Calculated properties

Formula & Symmetry & System & Method & Result \\
\hline
1T-silicon ditelluride & - & uniaxially strained by +2% along [11-20], zero transverse strain & r2SCAN+D3(BJ) & average distance from each atom to its closest neighbor 2.714 Å; shortest Si–X distance (X in the first shell) 2.714 Å; maximum distance from Si to its first-shell neighbors 2.726 Å \\
TlSbF6 & R-3m & +3% shear strain between [1-100] and [11-20] & r2SCAN & average distance from each atom to its closest neighbor 2.020 Å; shortest Tl–X distance (X in the first shell) 2.884 Å; maximum distance from Tl to its first-shell neighbors 3.152 Å \\
Sr2ZnO3 & Immm, orthorhombic & using the Ca2ZnO3 cell parameters & HSE06 & average distance from each atom to its closest neighbor 2.223 Å; average distance from the Sr site to its 6 nearest neighbors 2.387 Å \\
ordered Ge0.5Sn0.5STe & P3m1, trigonal & using the TiSnS2Te2 cell parameters & r2SCAN+D3(BJ) & average distance from each atom to its closest neighbor 2.670 Å; average distance from the Ge site to its 6 nearest neighbors 2.755 Å \\